[DD-RSH-CAM] Al₄Sb₃As [P4̄3m], Ru incorporated on the Al sublattice (RuAl), atomically ordered alloy: distance from the Ru atom to its nearest neighbour, As (charge +1) = 2.40 Å, displacement of the Ru atom from the lattice site (charge +1) = 0.09 Å, distance from the Ru atom to its nearest neighbour, As (charge 0) = 2.46 Å, displacement of the Ru atom from the lattice site (charge 0) = 0.15 Å, distance from the Ru atom to its nearest neighbour, As (charge -1) = 2.49 Å, displacement of the Ru atom from the lattice site (charge -1) = 0.09 Å
[r2SCAN meta-GGA] luzonite-type Ga₃AlAs₄, Ru incorporated on the Al sublattice (RuAl), atomically ordered alloy (remark: this charge state isn't settled): distance from the Ru atom to its nearest neighbour, As (charge -1) = 2.40 Å, displacement of the Ru atom from the lattice site (charge -1) = 0.00 Å